Q: What does ωB97M-V//ωB97X-D3(BJ) give for gaseous ReO3Me (name: methyltrioxorhenium)?
A: The Re 5d character of the excess-electron orbital in the relaxed anion is 52 %, the O 2p character of the excess-electron orbital in the relaxed anion is 40 %, the proportion of the additional electron's orbital in the relaxed negative ion not described by the free atoms' occupied shells is 4 % and the r_rms of the extra electron's orbital in the relaxed anion is 1.5 Å.